Computed values

compound & symmetry & functional & result \\
\hline
Pd7Au & Fm-3m, no. 225 & r2SCAN meta-GGA & plasma energy ħω_p 6.13 eV; √⟨v_F²⟩ 4.21 ×10⁵ m/s; ρλ 6.94 ×10⁻¹⁶ Ω m²; current spin polarisation P -5 % \\
CeEuP2 & R-3m, no. 166 & r2SCAN+rVV10 & plasma energy ħω_p 0.68 eV; √⟨v_F²⟩ 0.55 ×10⁵ m/s; ρλ 68.5 ×10⁻¹⁶ Ω m²; minimum plasma frequency 0.51 eV; largest principal value of ω_p 0.75 eV; figure of merit ρλ along the optimal transport axis 56.6 ×10⁻¹⁶ Ω m² \\
Mn2Ge & P-62m, no. 189 & r2SCAN meta-GGA & plasma energy ħω_p 3.38 eV; √⟨v_F²⟩ 3.75 ×10⁵ m/s; ρλ 19.1 ×10⁻¹⁶ Ω m²; minimum plasma frequency 3.11 eV; largest principal value of ω_p 3.87 eV; figure of merit ρλ along the optimal transport axis 11.4 ×10⁻¹⁶ Ω m² \\
Pd14SnSb & P4/mmm, no. 123 & r2SCAN meta-GGA & plasma energy ħω_p 4.05 eV; √⟨v_F²⟩ 3.55 ×10⁵ m/s; ρλ 12.1 ×10⁻¹⁶ Ω m²; minimum plasma frequency 3.98 eV; largest principal value of ω_p 4.18 eV; figure of merit ρλ along the optimal transport axis 11.4 ×10⁻¹⁶ Ω m² \\
SrIr2Ga2 & P4/nmm, no. 129 & r2SCAN meta-GGA & plasma energy ħω_p 3.74 eV; √⟨v_F²⟩ 5.53 ×10⁵ m/s; ρλ 20.3 ×10⁻¹⁶ Ω m²; minimum plasma frequency 2.41 eV; largest principal value of ω_p 4.25 eV; figure of merit ρλ along the optimal transport axis 15.9 ×10⁻¹⁶ Ω m² \\
La4CO3 & Cmmm, no. 65 & r2SCAN meta-GGA & plasma energy ħω_p 4.65 eV; √⟨v_F²⟩ 6.93 ×10⁵ m/s; ρλ 16.3 ×10⁻¹⁶ Ω m²; minimum plasma frequency 4.50 eV; largest principal value of ω_p 4.81 eV; figure of merit ρλ along the optimal transport axis 15.3 ×10⁻¹⁶ Ω m² \\
Mg3Pd2As2 & Pbcm & r2SCAN meta-GGA & plasma energy ħω_p 1.97 eV; √⟨v_F²⟩ 3.89 ×10⁵ m/s; ρλ 53.6 ×10⁻¹⁶ Ω m²; minimum plasma frequency 1.56 eV; largest principal value of ω_p 2.27 eV; figure of merit ρλ along the optimal transport axis 42.8 ×10⁻¹⁶ Ω m² \\
VNi6Ir & Amm2, no. 38 & r2SCAN meta-GGA & plasma energy ħω_p 3.21 eV; √⟨v_F²⟩ 2.24 ×10⁵ m/s; ρλ 13.1 ×10⁻¹⁶ Ω m²; minimum plasma frequency 3.09 eV; largest principal value of ω_p 3.30 eV; figure of merit ρλ along the optimal transport axis 12.5 ×10⁻¹⁶ Ω m² \\